DFT (r2SCAN) run on diffusion of the pair of substitutional C and a vacancy on Si sites along the (211) twin boundary in C11b WSi2 (remark: not checked against measurements) finished: migration barrier along [1-20] = 1.52 eV, migration barrier along [21-5] = 1.52 eV, migration barrier along the easiest direction, referenced to bulk = -0.21 eV